DFT results

Ba4Al5 (P-3m1), compare: structure
functional: BEEF-vdW
formation energy calculated with the BEEF-vdW functional: -0.216 eV atom⁻¹
formation energy uncertainty from the BEEF-vdW ensemble: 0.118 eV atom⁻¹
uncertainty in the energy above the trial's reported lower-energy polymorph: 8 meV/atom
ensemble fraction with E < E(lower structure reported in the trial): 0.0 %